crystal  system  functional  remark  ¹⁷O quadrupolar coupling constant C_Q [MHz]
melt-quenched amorphous InGaZnO₄ (quench rate 270 K/ps)  O atom (bonded to 3 In and 1 Zn; 3.14 Å from the defect) at an O vacancy holding one H (charge -1; as H on metal; the missing O was bonded to 1 In, 1 Ga and 1 Zn; nearest metals Zn at 1.6 Å, In at 2.0 Å, Ga at 2.5 Å, Zn at 3.1 Å and Zn at 3.5 Å)  LAK on r²SCAN geometries  such values missed their lab check; a learned potential made the glass; it may ionize in a larger cell; metals trap two of the electrons, and in HSE06 such forms are almost never as stable as charge +1; includes a lasting rearrangement of the glass  1.25